Simulation summary

Q: What does r²SCAN give for the (001) surface of Sc2ZrN (space group Immm) (ending in Sc over ZrN)?
A: The work function is 3.27 eV.